Computed values

Compound, Space group, Theory, V/N [Å^3/atom]
Pb2SbNbO6, Amm2, MACE-MPA-0 (machine-learned potential), 20